| compound | space group | case | functional | remark | result |
|---|---|---|---|---|---|
| BaCa8AsP5 | P1, triclinic | - | r2SCAN | doubtful | m_e* 0.77 m_0 |
| ordered GaP0.2As0.8 | I-4m2, tetragonal | (001) in-plane biaxial strain of -1.6% | r2SCAN | - | volume 21.8 Å3/atom |
| Mo3Rh2Co | P-6m2, hexagonal | at a pressure of 2 GPa | r2SCAN | - | change in cell volume -0.779 % |
| Mg2ZnCdPt2O8 | Imm2, orthorhombic | uniaxially strained by +0.5% along [010] | r2SCAN | - | volume 11.6 Å3/atom |
| ScMo2B4 | Immm, orthorhombic | - | optB88-vdW | - | volume 10.1 Å3/atom |
| Mg4LaY | F-43m, cubic | - | PBEsol | - | formation energy -0.09 eV/atom |
| FeCo2Sb | I4/mmm, tetragonal | - | PBEsol | - | softest optical mode frequency at q = 0 (negative if unstable) 138.3 cm⁻¹ |
| Y2Ru2Zn | Immm | +1.2% shear strain between [010] and [100] | r2SCAN | - | theoretical E_gap 0.00 eV |
| ordered WSe1.5Te0.5 | Imm2, orthorhombic | - | HSE06 | - | theoretical E_gap 1.32 eV |
| CsK2I3 | P-3m1, trigonal | - | r2SCAN | - | static dielectric constant κ 5.1 |
| GaAl5P5Sb | P3m1, trigonal | - | PET-OMat-S (machine-learned potential) | - | modulus of rigidity (Hill average) 40.64 GPa; Young's modulus (Voigt–Reuss–Hill average) 102.6 GPa; elastic stiffness constant C11 128.5 GPa; elastic stiffness constant C12 44.89 GPa; elastic stiffness constant C13 38.21 GPa; elastic stiffness constant C33 149.8 GPa |
| Au3Cu | Pm-3m, cubic | -4.5% strain along [111], no Poisson relaxation | r2SCAN | doubtful | electronic density of states near the Fermi level (within about 0.2 eV) 0.271 states/eV per atom; mean magnitude of the group velocity on the Fermi surface 9.586 10⁵ m/s |